Task: estimate the r²SCAN result for tetragonal FeNi9Ga2 in P4/mmm, tetragonal.
Answer: total magnetic moment per atom 0.61 μB per atom

Q: What does r²SCAN give for orthorhombic Lu3CoC4 in Immm, orthorhombic?
A: The total magnetic moment per atom is 0.00 μB per atom.

Q: What does HSE06 give for cubic Ni16Ti7RuO32 in P-43m, cubic (remark: the magnetic order is undecided)?
A: The total magnetic moment per atom is 0.14 μB per atom.

Task: estimate the r2SCAN+U result for triclinic Y24Cu7RuO48 in P1, triclinic (remark: the magnetic order is undecided).
Answer: total magnetic moment per atom 0.06 μB per atom